Within DFT (LDA), a substitutional rhenium impurity at the molybdenum site in molybdenite (MoS2) [P63/mmc, #194] (on 1 of 8 sublattice sites) (remark: doubtful: it includes the strain energy of another functional's geometry) is found to have a substitution energy of 1.9 eV.
a SiTi(010) slab [Cmmm, #65] (8.3-Å-thick slab) was studied in DFT-PBEsol, where its vacuum work function equals 3.7 eV.
an ilmenite-type O3TiZn(0001) slab (18.8-Å-thick slab) was studied in DFT (LDA), where its E_vac − E_CBM equals 3.8 eV.
Within SevenNet-l3i5 (machine-learned potential), Mg4O3S [Pm-3m, #221] is found to have an average volume per atom of 11 Å³ per atom.